DFT results

At the LAK on r²SCAN geometries level, an In atom (bonded to 4 O; to 5 O without the defect; 2.44 Å from the defect) at an O vacancy holding one H (charge +1; as H on metal; the missing O was bonded to 1 In, 2 Ga and 1 Zn; nearest metals Ga at 2.0 Å, Ga at 2.0 Å, Zn at 2.1 Å, In at 2.4 Å and Zn at 3.7 Å) in amorphous InGaZnO4 of low density (5.24 g/cm³) (remark: such values missed their lab check, which had only other elements; a learned potential made the glass; the structure isn't a minimum in HSE06) shows a quadrupole coupling constant C_Q of ¹¹⁵In of -262 MHz.